| Formula | Theory | Remark | Result |
|---|---|---|---|
| Σ29 (520)[001] symmetric tilt grain boundary in CsCl-type NiAl | PBEsol | not checked against measurements | grain boundary formation energy 1.262 J/m² |
| Σ3 [11̄0] (774)/(558) asymmetrical tilt grain boundary in bcc molybdenum | PBEsol | the same calculation in r2SCAN missed its lab check | grain boundary formation energy 1.936 J/m² |
| [001]-axis Σ29(520) STGB in fcc-Rh | RPBE | the same calculation in r2SCAN missed its lab check | grain boundary formation energy 1.461 J/m² |
| C11b WSi₂ (321) twin boundary | RPBE | not checked against measurements | grain boundary formation energy 1.372 J/m² |
| Σ65 (11 3 0)[001] symmetric tilt grain boundary in bcc W | PBEsol | the same calculation in r2SCAN missed its lab check | grain boundary formation energy 2.625 J/m² |
| asymmetric 61.9° grain boundary (1 -5 5)/(-7 -1 1) (Σ17) in fcc Cu | RPBE | not checked against measurements | GBE 0.52 J/m² |
| Σ29 (423)[11-2] symmetric tilt grain boundary in CsCl-type IrAl | r²SCAN | not checked against measurements | grain boundary formation energy 1.568 J/m²; BFV (boundary free volume per unit area) 0.46 angstrom |
| (224̄1) twin boundary of WC-structured TaN | RPBE | not checked against measurements | grain boundary formation energy 2.682 J/m² |
| Σ33(225)[11̄0] symmetric tilt GB in fcc Al | RPBE | the same calculation in r2SCAN missed its lab check; a lower structure may exist; may depend on the cell's size | grain boundary formation energy 0.322 J/m² |
| asymmetrical [110] tilt boundary (6̄ 6 5)∥(7̄ 7 1) (24.7° misorientation) in RuAl with the CsCl structure | r²SCAN | not checked against measurements | GBE 1.69 J/m² |
| the (10-14) twin boundary in WC-type WC | RPBE | not checked against measurements | grain boundary formation energy 3.012 J/m² |
| Sigma-3 (551̄)/(117)[11̄0] asymmetric tilt grain boundary in face-centered cubic Ir | PBEsol | the same calculation in r2SCAN missed its lab check | grain boundary formation energy 1.346 J/m² |
| ZrN (B1) Σ3(221̄)/(001)[11̄0] ATGB | RPBE | not checked against measurements; a lower structure may exist | grain boundary formation energy 1.592 J/m² |
| Σ33 (714)[11-2] symmetric tilt grain boundary in diamond-cubic Si | HSE06 | not checked against measurements; may depend on the cell's size | grain boundary formation energy 0.596 J/m² |
| Σ75 (7-51)[11-2] symmetric tilt grain boundary in rock-salt TaC | PBEsol | not checked against measurements; a lower structure may exist; may depend on the cell's size | grain boundary formation energy 2.506 J/m² |
| Σ = 57 (871)/[1̄11] symmetrical tilt boundary in BCC tantalum | PBEsol | the same calculation in r2SCAN missed its lab check; may depend on the cell's size | grain boundary formation energy 0.949 J/m² |
| the Σ53 (6-41)[11-2] symmetric tilt grain boundary in CsCl-type RhAl | r²SCAN | not checked against measurements | GBE 1.688 J/m²; area-normalized excess volume 0.43 angstrom |
| symmetric tilt boundary on the (101̄2) plane of hcp rhenium, rotation axis [12̄10] | r²SCAN | this method missed its lab check | GBE 0.667 J/m²; area-normalized excess volume -0.01 angstrom |
| Σ3 (110) twist grain boundary in fcc Ag | PBEsol | the same calculation in r2SCAN missed its lab check; a lower structure may exist | grain boundary formation energy 0.561 J/m² |
| TiN (B1) Σ3(771)/(113)[11̄0] ATGB | PBEsol | not checked against measurements | grain boundary formation energy 1.718 J/m² |